First-principles data

## Cu2AlGaSe4 (I-4)
PBEsol+SOC results
electron effective mass m*: 0.07 m₀

## Nb₄MoGa (No. 124)
HSE06 results
atomic volume: 17.6 A^3/atom

## MgInSnSb (P4mm)
BLYP results
formation energy: -0.01 eV atom⁻¹

## SrZn₂Sb₂ (No. 164)
PBEsol results
D(E) averaged from about 0.2 eV below to about 0.2 eV above EF: 0.044 states/eV per atom